DFT results

* Hf2PdAu3 [P4mm], (110) surface, 9.9 Å film: DFT (r2SCAN) ⟨d_NN⟩ 2.790 Å, height difference between the highest and lowest nuclei in the film 7.571 Å, closest atom–atom distance 2.670 Å
* cubic CoTi [Pm-3m]: PBEsol+DMFT largest long-lived d-shell local moment in the paramagnetic state 0.428 Bohr magnetons, maximum instantaneous local moment of a d shell 1.626 Bohr magnetons